Ta5Nb3(110) surface (No. 123), 7.0 Å film by r2SCAN -> work function 4.78 eV
NbNiGe (Pnma), (100) surface, 12.5 Å film by HSE06 -> work function 4.76 eV
LiTaRuSi(110) surface (No. 216), 14.8 Å film by HSE06 -> work function 3.43 eV
TiIrZnGa(110) surface (No. 216), 8.6 Å film by HSE06 (remark: doubtful) -> work function 4.57 eV
HfZrSi2(110) surface (No. 123), 8.0 Å film by r2SCAN -> work function 4.59 eV
Bi2AsTe(10-10) surface (No. 166), 6.5 Å film by PBEsol -> work function 4.37 eV
Sc5GeS4 (I4/m), (100) surface, 8.2 Å film by optB86b-vdW -> work function 3.31 eV
HfTa3Si2(110) surface (No. 42), 4.4 Å film by AM05 -> work function 3.74 eV